[DFT-r2SCAN] Ba2Ga7Si [P-4m2]: worst-axis ρ_0λ = 105 ×10⁻¹⁶ Ω m²
[DFT-r2SCAN] Ce3Os [Pnma]: worst-axis ρ_0λ = 33.3 ×10⁻¹⁶ Ω m², spin polarisation of the current = -45 %
[DFT-r2SCAN] YScZn2Sn2 [P63/mmc]: worst-axis ρ_0λ = 86.3 ×10⁻¹⁶ Ω m²
[DFT-r2SCAN] Pd6GaGe [P4/mmm]: worst-axis ρ_0λ = 13.6 ×10⁻¹⁶ Ω m²